First-principles data

We ran LDA on In2AlGaN4 [Pm] and found that its mixing energy relative to InGaN2 and InAlN2 in the Pmn21 structure is 1.252 meV/atom.